{"compound": "CuSr2LiH6", "space_group": "Pm-3m, No. 221", "method": "r2SCAN meta-GGA", "formation enthalpy [eV/atom]": -0.49}
{"compound": "MoFeLi3O5", "space_group": "P1, No. 1", "method": "r2SCAN meta-GGA", "formation enthalpy [eV/atom]": -2.08}
{"compound": "GaLiSi2N4", "space_group": "I-4, No. 82", "method": "r²SCAN+rVV10", "formation enthalpy [eV/atom]": -1.19}
{"compound": "RhNaGeO4", "space_group": "Pnma, No. 62", "method": "r2SCAN meta-GGA", "formation enthalpy [eV/atom]": -1.57}
{"compound": "Pt3Mg3Ge2Sb", "space_group": "Imm2, No. 44", "method": "r2SCAN meta-GGA", "formation enthalpy [eV/atom]": -0.66}
{"compound": "IrTcSi2", "space_group": "Fm-3m, No. 225", "method": "r2SCAN meta-GGA", "formation enthalpy [eV/atom]": -0.57}
{"compound": "NaPo", "space_group": "P6_3/mmc, No. 194", "method": "r²SCAN+rVV10", "formation enthalpy [eV/atom]": -0.68}
{"compound": "Sn2TeCl2", "space_group": "R-3m, No. 166", "method": "r²SCAN+rVV10", "formation enthalpy [eV/atom]": -0.76}